Calculated properties

| formula | symmetry | system | method | remark | result | measured |
|---|---|---|---|---|---|---|
| AuCa2SbS4 | Pmmm, orthorhombic | under 1.5 GPa pressure | DFT (PBE) | - | calculated band gap 0.00 eV | - |
| cubic strontium titanium trioxide | Pm-3m, cubic | - | PBE0 | - | calculated band gap 4.01 eV | band gap 3.2 eV (298 K) |
| TaSiCSn | P3m1, trigonal | - | WC | doubtful: it includes the strain energy of another functional's geometry | formation energy 0.61 eV/atom | - |
| WSiGe | P3212, trigonal | +0.75% strain applied along the [0001] axis | DFT-LDA | - | calculated band gap 0.00 eV | - |
| TaSTe | F-43m, cubic | - | DFT (PBE) | doubtful | density of states within about 0.4 eV of the Fermi level 0.650 states/eV per atom | - |
| NiClI | - | sheet, +0.5% biaxial strain in its plane | HSE03 | - | net magnetic moment 0.67 μB/atom | - |
| Mo2W2S3Te5 | Pm, monoclinic | +0.75% strain applied along the [100] axis | PET-MAD-S 1.6+D3(BJ) (machine-learned potential) | - | energy relative to the unstrained cell 0.532 meV/atom; uniaxial stress, positive in tension 0.975 GPa | - |
| SnPt4Mg | F-43m, cubic | - | optB88-vdW | - | density of states within about 0.2 eV of the Fermi level 0.693 states/eV per atom | - |
| Zr5Te2Se2 | C2/m | - | DFT-LDA | - | density of states within about 0.2 eV of the Fermi level 0.596 states/eV per atom | - |
| cubic dimagnesium stannide | - | under 1 GPa pressure | DFT (PBEsol) | - | lattice constant a 6.693 Å; density 3.707 g/cm³; mean distance to the nearest neighbour 2.898 Å; shortest distance from Sn to its first shell of neighbours 2.898 Å; longest distance from Sn to its first shell of neighbours 2.898 Å; change in volume -2.163 % | Mg2Sn (Fm-3m) at ambient pressure: a = 6.765 Å (300 K), density 3.53 g/cm³ (298 K) |
| Ga2Pt2ZrSr | Imm2, orthorhombic | under 0.5 GPa pressure | rev-vdW-DF2 | - | volume 20.4 Å³/atom | - |
| ZnMgAsCl | P3m1, trigonal | under 4.5 GPa pressure | DFT (PBEsol) | - | calculated band gap 0.00 eV | - |
| LiPd2As | Fm-3m | - | r2SCAN meta-GGA | - | volume 14.2 Å³/atom | - |
| CaB6 | Pm-3m | -1.5% uniaxial strain along [001] | DFT-LDA | - | energy relative to the unstrained cell 3.221 meV/atom; uniaxial stress, positive in tension -7.126 GPa | - |
| GaAl2F9 | P4/mmm | - | DFT (PBEsol) | - | hole mass (harmonic mean over directions) 2.600 m_e; shear modulus (Hill average) 70.67 GPa; Young's modulus (Hill average) 180.1 GPa; elastic constant C11 329.8 GPa; elastic constant C12 37.19 GPa | - |
| Li5Cl4Br | R-3m, rhombohedral | - | BLYP | - | calculated band gap 5.43 eV | - |